Simulation summary

crystal, symmetry, system, functional, result
CsPbSbBr6, P312, -, r2SCAN+rVV10, hole mass (in the ab plane) 35 m_e; hole mass (along c) 5.9 m_e
Hf2Ta3Ir, #194, 193Ir Mössbauer spectrum, r2SCAN meta-GGA, isomer shift against Ir metal (Ir) 1.85 mm/s